When a (110) slab of MgRhCoSi (space group F-43m) (8.2 Å slab) is calculated with r2SCAN, the DOS within ~0.2 eV of E_F is 0.614 states/eV per atom. We ran PBEsol on ScIn2GaN4 (space group C2/m) and found that its mean atomic volume is 11.5 Å^3/atom. We ran r2SCAN+D3(BJ) on a neutral carbon-on-sulfur antisite in Sc8C3NS3 (space group R-3m) (supercell of 30 atoms) (remark: doubtful: the average over energy may be far from the value at the Fermi level itself, and can even change the other way) and found that its DOS within ~0.4 eV of E_F is 0.238 states/eV per atom. We ran r2SCAN on a (010) slab of ScPb2BiO6 (space group P21/c) (8.8 Å slab) and found that its conduction band minimum below the vacuum level is 4.72 eV. When a substitutional phosphorus impurity at the tellurium site (site 2 of 4) in Sb6S2Te7 (space group C2/m) (sublattice concentration 1/21) is calculated with BEEF-vdW (remark: doubtful: it includes the strain energy of another functional's geometry), the ΔE_sub is 0.94 eV. When a (110) slab of NbMo4Cr (space group P4/mmm) (8.8 Å slab) is calculated with PBEsol, the DOS within ~0.2 eV of E_F is 0.870 states/eV per atom. When a (110) slab of Rb2Cu2HfTe4 (space group C2/m) (11.9 Å slab) is calculated with TM (remark: doubtful: it includes the strain energy of another functional's geometry), the E_surf is 0.36 J/m². When CdZn5S4Te2 (space group P3m1) is calculated with AM05, the calculated widest band gap in the vicinity of the Fermi level is 0.460 eV and the calculated gap between the highest occupied and lowest unoccupied levels is 0.460 eV. We ran MGGAC on the (100) surface of In2Al3Sb5 (space group I-4m2) (6.7 Å film) and found that its calculated lowest direct bandgap is 0.959 eV. When AlIn5Ga2Te2Se6 (space group Pm) is calculated with r2SCAN+D3(BJ) (remark: doubtful: it includes the strain energy of another functional's geometry), the E_form is -0.58 eV per atom. We ran GFN1-xTB (tight binding) on MgCu2I4 (space group I-42m) and found that its mean atomic volume is 33.0 Å^3/atom. When a (0001) film of Cr2Mn (film thickness ~12 Å, {111}-oriented with respect to the parent cubic axes, W in place of the outermost Cr) is calculated with LDA, the DOS within ~0.2 eV of E_F is 1.374 states/eV per atom, the spin polarization near the Fermi level is 10.93 % and the largest atomic spin magnetic moment is 0.503 μ_B. When Cs2BiF6 (space group P-3m1) is calculated with PBEsol (remark: doubtful: the average over energy may be far from the value at the Fermi level itself, and can even change the other way), the DOS within ~0.4 eV of E_F is 0.304 states/eV per atom. When RuNi4Al5 (space group P4/mmm) is calculated with MACE-MPA-0 (machine-learned potential), the bulk modulus B_0 is 173 GPa. When the (11-20) surface of BaVF6 (space group R-3m) (7.4 Å film) is calculated with HSE06, the calculated band gap is 3.31 eV. When a (110) slab of CoNiZnGe (space group F-43m) (6.0 Å slab) is calculated with r2SCAN, the WF is 4.84 eV.